According to r2SCAN meta-GGA, CaSO3 (space group P2_1/c) has a root-mean-square displacement of Ca along one axis at 298 K of 0.090 Å, a root-mean-square displacement of S along one axis at 298 K of 0.079 Å and a root-mean-square displacement of O along one axis at 298 K of 0.102 Å.

At the r2SCAN meta-GGA level, NaNd3GeS7 (space group P63) shows a root-mean-square displacement of Na along one axis at 298 K of 0.098 Å, a root-mean-square displacement of Nd along one axis at 298 K of 0.086 Å, a root-mean-square displacement of Ge along one axis at 298 K of 0.083 Å and a root-mean-square displacement of S along one axis at 298 K of 0.089 Å.

According to r2SCAN meta-GGA, Al4TiO8 (space group C2/m) has a root-mean-square displacement of Al along one axis at 298 K of 0.059 Å, a root-mean-square displacement of Ti along one axis at 298 K of 0.066 Å and a root-mean-square displacement of O along one axis at 298 K of 0.067 Å.

At the r2SCAN meta-GGA level, SmCdGa (space group P-62m) shows a root-mean-square displacement of Sm along one axis at 298 K of 0.083 Å, a root-mean-square displacement of Cd along one axis at 298 K of 0.095 Å and a root-mean-square displacement of Ga along one axis at 298 K of 0.089 Å.

At the r2SCAN+rVV10 level, CdSnSb2 (space group I-42d) shows a root-mean-square displacement of Cd along one axis at 298 K of 0.152 Å, a root-mean-square displacement of Sn along one axis at 298 K of 0.122 Å and a root-mean-square displacement of Sb along one axis at 298 K of 0.125 Å.

According to r2SCAN+rVV10, Ba8SrSb6 (space group R-3) has a root-mean-square displacement of Ba along one axis at 298 K of 0.135 Å, a root-mean-square displacement of Sr along one axis at 298 K of 0.154 Å and a root-mean-square displacement of Sb along one axis at 298 K of 0.120 Å.

According to r2SCAN+rVV10, GeI2 (space group P63mc) has a root-mean-square displacement of Ge along one axis at 298 K of 0.162 Å and a root-mean-square displacement of I along one axis at 298 K of 0.129 Å.

According to r2SCAN+U, CuCrF6 (space group R-3) has a root-mean-square displacement of Cu along one axis at 298 K of 0.074 Å, a root-mean-square displacement of Cr along one axis at 298 K of 0.072 Å and a root-mean-square displacement of F along one axis at 298 K of 0.098 Å.

According to r2SCAN meta-GGA, Pr4NS3Cl3 (space group P63mc) has a root-mean-square displacement of Pr along one axis at 298 K of 0.110 Å, a root-mean-square displacement of N along one axis at 298 K of 0.089 Å, a root-mean-square displacement of S along one axis at 298 K of 0.116 Å and a root-mean-square displacement of Cl along one axis at 298 K of 0.131 Å.

According to r2SCAN+U, VSiO3 (space group C2/c) has a root-mean-square displacement of V along one axis at 298 K of 0.063 Å, a root-mean-square displacement of Si along one axis at 298 K of 0.058 Å and a root-mean-square displacement of O along one axis at 298 K of 0.072 Å.

At the r2SCAN meta-GGA level, LaTiAsO2 (space group Cmcm) shows a root-mean-square displacement of La along one axis at 298 K of 0.066 Å, a root-mean-square displacement of Ti along one axis at 298 K of 0.080 Å, a root-mean-square displacement of As along one axis at 298 K of 0.069 Å and a root-mean-square displacement of O along one axis at 298 K of 0.077 Å.

According to r2SCAN meta-GGA, GeV4Se4S4 (space group F-43m) has a root-mean-square displacement of Ge along one axis at 298 K of 0.079 Å, a root-mean-square displacement of V along one axis at 298 K of 0.085 Å, a root-mean-square displacement of Se along one axis at 298 K of 0.083 Å and a root-mean-square displacement of S along one axis at 298 K of 0.089 Å.